DFT results

| formula | symmetry | theory | volume [Å³/atom] |
|---|---|---|---|
| GeSi7 | Cm, monoclinic | Tersoff (force field) | 20.3 |